Within r2SCAN+rVV10 with HSE06 band edges, a native tin interstitial (Sn_i) in monoclinic SnPO3F (P21/c, No. 14) is found to have an unpaired electron number in the q = +4 state of 0.00, an unpaired electron number in the q = +2 state of 0.00, an unpaired electron number in the q = 0 state of 0.00, an unpaired electron number in the q = -1 state of 1 and an unpaired electron number in the q = -2 state of 0.00.
Within r2SCAN meta-GGA, cubic Co2FeGa(100) surface (Fm-3m, No. 225) (terminated by a half-occupied layer of FeGa over 2 Co) is found to have a surface energy γ of 2.77 J/m^2.
Within r2SCAN with HSE06 band edges, oxygen-site fluorine (FO) in monoclinic K2Ca6Si4O15 (P2/c, No. 13) (Wyckoff site 4g, x = 0.29, y = 0.49, z = 0.99) is found to have a transition level (+/-) above Ev of 5.50 eV and a transition level (+/-) below Ec of 1.16 eV.
The (100) face of pentahydroborite (CaB2O(OH)6·2H2O) (terminated by a half-occupied layer of H over O, H, a half-occupied layer of H and H, from the bulk band edges) was studied in r2SCAN+rVV10, where its EA equals 0.93 eV.
Within r2SCAN+rVV10 with HSE06 band edges, interstitial I in rhombohedral SbI3 (R-3) (in equilibrium with the phases into which the crystal would decompose) (remark: further charges may be stable) is found to have an energy of defect formation with the Fermi level at the gap centre of 1.75 eV.
Oxygen-site nitrogen (N_O) in triclinic CaBi6V4O20 (P-1, No. 2) (Wyckoff position 2i (0.06, 0.81, 0.42)) was studied in r2SCAN with HSE06 band edges, where its unpaired electron number in the q = +3 state equals 0.00, its unpaired electron number in the q = +2 state equals 1, its unpaired electron number in the q = +1 state equals 0.00 and its unpaired electron number in the q = -1 state equals 0.00.
Within r2SCAN with HSE06 band edges, silicon-site tantalum (TaSi) in 4H-SiC (2a site at (0, 0, 0)) (remark: further charges may be stable) is found to have a photoluminescence linewidth at room temperature for recombination of a valence-band hole with the defect in charge state 0 of 0.41 eV.
Within HSE06 hybrid DFT, wurtzite MgTe(10-10) surface (terminated by MgTe over MgTe, from the bulk band edges) is found to have an ionisation energy of 6.43 eV.
Within r2SCAN with HSE06 band edges, Zn on Ag's site in AgZnVO4 (I-4) (remark: further charges may be stable) is found to have an unpaired electron number in the q = +1 state of 0.00 and an unpaired electron number in the q = 0 state of 1.
Within r2SCAN meta-GGA, a neutral N vacancy in Sr3MgGeN4 (Pnna) (site 8e at 0.02 0.08 0.66, N-rich) is found to have a formation energy before relaxation of 3.09 eV and a Δμ_tot of 1 μ_B.
Within r2SCAN meta-GGA, a self-trapped electron in YAl3N4 (Cm) (remark: no self-trapped carrier was found) is found to have a stabilisation energy of the self-trapped state of 0.00 eV.
Within HSE06 hybrid DFT, a random alloy of Ga0.622In0.378Sb (F-43m) is found to have a calculated energy band gap of 0.57 eV.
Within r2SCAN with HSE06 band edges, arsenic-site carbon (CAs) in tetragonal BaMgAsF (P4/nmm, No. 129) (Δμ at the growth limit of lowest defect ΔHf) is found to have an energy of defect formation with the Fermi level at the gap centre of 1.94 eV.
Within r2SCAN with HSE06 band edges, a native silicon interstitial (Si_i) in orthorhombic Ba2Si5N8 (Pmn21, No. 31) (Δμ at the growth limit of lowest defect ΔHf) (remark: further charges may be stable) is found to have an energy of defect formation with the Fermi level at the gap centre of 5.15 eV.
Sr on Hf's site next to Sr on Hf's site in monoclinic HfO2 (P21/c) was studied in HSE06 hybrid DFT, where its pairing energy (positive = bound) for (Sr_Hf-Sr_Hf)^4- formed from Sr_Hf^2- + Sr_Hf^2- equals -0.69 eV.
Within DD-RSH-CAM, tantalum-site tungsten (WTa) in lithiowodginite (LiTa3O8) (4e (0, 0.67, 0.25)) is found to have a ZPL for capture of a valence-band hole (initial charge state 0) of 4.08 eV, a structural relaxation energy after a defect of charge 0 captures a hole of 0.98 eV, a mean energy of the phonons coupled to hole capture by a centre of charge 0 of 102 meV, a S (Huang–Rhys, lower bound) for h⁺ capture at q = 0 of 9.7, a crossing-point barrier for nonradiative multiphonon hole capture by the center in charge state 0 of 2.44 eV and a peak photon energy emitted if hole capture by the 0 charge state is radiative of 3.09 eV.